Calculated properties

[DFT-PBEsol] Ni2Al [Cmc2_1, orthorhombic], at 2.5 GPa: density of electronic states g(E) within roughly 0.2 eV on either side of the Fermi level = 0.740 states/eV per atom
[r2SCAN+rVV10] Zr2NbVN4 [Pmm2, orthorhombic]: density of electronic states g(E) within roughly 0.2 eV on either side of the Fermi level = 0.538 states/eV per atom